We ran DD-RSH-CAM with spin-orbit coupling on As₄Se₄ (tetraarsenic tetraselenide) (P2₁/c, No. 14) and found that its computed excess of the least direct gap over the band gap by DD-RSH-CAM is 0.38 eV. When Cd₂B₂O₅ (cadmium pyroborate) (P-1, No. 2) is calculated with DD-RSH-CAM with spin-orbit coupling, the computed excess of the least direct gap over the band gap by DD-RSH-CAM is 0.03 eV.